Computed values

HSE run on ferroelectric orthorhombic HfO2, Zr_Hf center, charge -1, spin 1/2, about C1 symmetry, nucleus: Hf with 7 O at 2.05 to 2.23 Å, 3.39 Å from the atom with the most spin (remark: hardly checked against measurements for such a metal; the electron may be partly the host's own; the isotropic part lacks core polarization) finished: ¹⁷⁷Hf Fermi contact hyperfine interaction = -4.97 MHz, ¹⁷⁷Hf dipolar HFC A_dip (A∥ = A_iso + 2A_dip) = 0.82 MHz